Simulation summary

Compound, Space group, Functional, Remark, Result
MgCu2GeTe2Se2, Fmm2, HISS, -, hole effective mass (harmonic mean over directions) 0.316 mₑ; energy relative to the composition-weighted average of MgCu2GeSe4 and MgCu2GeTe4 in their I-42m forms 19.78 meV/atom
trigonal ScIn2N3, P3m1, r2SCAN meta-GGA, doubtful, hole effective mass (harmonic mean over directions) 0.728 mₑ
tetragonal BaSrZr2O6, I-42m, vdW-DF3-opt1, doubtful, hole effective mass (harmonic mean over directions) 2.678 mₑ
rhombohedral NaAg2ScCl6, R-3, r2SCAN meta-GGA, doubtful, hole effective mass (harmonic mean over directions) 2.458 mₑ
trigonal Sc2O2S (scandium oxysulphide), P-3m1, r2SCAN meta-GGA, -, hole effective mass (harmonic mean over directions) 0.739 mₑ
TlCdFBr2, P21/m, rVV10, doubtful, hole effective mass (harmonic mean over directions) 1.140 mₑ
monoclinic Ga4TeSeS2, Cm, rVV10, -, hole effective mass (harmonic mean over directions) 0.180 mₑ; Hill shear modulus 15.90 GPa; E_VRH 40.40 GPa; maximum phonon frequency at Γ (simulation cell) 314.2 cm⁻¹; energy relative to the composition-weighted average of Ga2SeS and Ga2TeS in their C2/m forms 7.471 meV/atom; Poisson's ratio from the Hill-averaged bulk and shear moduli 0.270
tetragonal GaAl2P2As, I-4m2, r2SCAN meta-GGA, -, hole effective mass (harmonic mean over directions) 0.283 mₑ
ZnMg3SeTeS2, Pmm2, r2SCAN meta-GGA, doubtful, hole effective mass (harmonic mean over directions) 0.668 mₑ
rhombohedral MgHg3SeTe3, R3m, HSE06 hybrid DFT, doubtful: the gap is so narrow that the bands may be inverted, hole effective mass (harmonic mean over directions) 0.062 mₑ
rhombohedral La6MoS12, R-3, r2SCAN meta-GGA, -, hole effective mass (harmonic mean over directions) 1.478 mₑ
tetragonal MgZnGeS4, I-4, GGA-PBEsol, -, hole effective mass (harmonic mean over directions) 0.562 mₑ; Hill shear modulus 22.92 GPa; E_VRH 57.81 GPa; C11 60.34 GPa; C12 32.38 GPa